At the AMSET without the carriers' screening of phonons (r2SCAN's bands fitted to HSE06's, with spin-orbit coupling) level, Cu₄Tl₃KO₄ in C2 (temperature: 300, bands: hse06, carriers: holes, doping: 19) shows an AMSET hole drift mobility at T = 300 K of 3 cm²/Vs, a hole drift mobility along the second-best axis at T = 300 K from AMSET of 1 cm²/Vs, a polar optical phonon (POP) fraction of intrinsic hole scattering at 300 K of 96 %, a Fröhlich scattering rate for holes in the pristine material at 300 K of 297.5 per ps, a hole mobility at p = 10¹⁹ cm⁻³ and 300 K (AMSET) of 2 cm²/Vs and an AMSET-predicted p-type electrical conductivity at a carrier density of 10¹⁹ cm⁻³ and T = 300 K of 3 S/cm.
According to AMSET without the carriers' screening of phonons (r2SCAN's bands fitted to HSE06's, with spin-orbit coupling), AgHg2AlTe4 in I-42m (temperature: 300, bands: hse06, carriers: holes, doping: 19) has an AMSET hole drift mobility at T = 300 K of 37 cm²/Vs, a hole drift mobility along the second-best axis at T = 300 K from AMSET of 34 cm²/Vs, a polar optical phonon (POP) fraction of intrinsic hole scattering at 300 K of 96 %, a Fröhlich scattering rate for holes in the pristine material at 300 K of 84.9 per ps, a hole mobility at p = 10¹⁹ cm⁻³ and 300 K (AMSET) of 33 cm²/Vs and an AMSET-predicted p-type electrical conductivity at a carrier density of 10¹⁹ cm⁻³ and T = 300 K of 52 S/cm.